Simulation summary

With MACE-MPA-0 (machine-learned potential), we obtain for HfZr₄N₅ (space group No. 87) (+3.6% (100) biaxial strain) an energy relative to the unstrained structure of 43.74 meV/atom and an average of the two in-plane principal stresses (tension taken as positive) of 14.87 GPa.